Simulation summary

crystal & symmetry & system & method & work function [eV] \\
\hline
Hf2CoAu & P21/m & (010) surface, 4.2 Å film & DFT-HSE06 & 4.16 \\
orthorhombic GaNiV$_4$ & Cmmm, #65 & (100) facet, 7.8 Å thin film & HISS & 4.33 \\